{"compound": "the reaction CH3C* → CH3* + C* on Ru(10-11)", "method": "harmonic transition-state theory on RPBE//rev-vdW-DF2", "log10 of the rate constant of the forward reaction in s⁻¹ at 200 °C": -0.9, "log10 of the rate constant of the forward reaction in s⁻¹ at 300 °C": 1.6, "log10 of the rate constant of the forward reaction in s⁻¹ at 400 °C": 3.3, "log10 of the site-normalized backward rate constant in s⁻¹ at unit coverages, 300 °C": 2.1}
{"compound": "the reaction SiF2CH3* → SiFCH3* + F* on Mo(110)", "method": "harmonic transition-state theory on r2SCAN+rVV10//rev-vdW-DF2", "remark": "the same calculation in rev-vdW-DF2 missed its lab check on barriers", "log10 of the rate constant of the forward reaction in s⁻¹ at 200 °C": 7.1, "log10 of the rate constant of the forward reaction in s⁻¹ at 300 °C": 8.1, "log10 of the rate constant of the forward reaction in s⁻¹ at 400 °C": 8.9, "log10 of the site-normalized backward rate constant in s⁻¹ at unit coverages, 300 °C": 9.3}